We ran AMSET (on r²SCAN's bands) on tetragonal Zn3BeO4 in I-42m, no. 121 (light: 220, lifetime: 1, gap: HSE06, bands: semilocal) and found that its mobility of electrons in the cell is 219.8 cm²/(V s) and its mobility of holes in the cell is 13.6 cm²/(V s).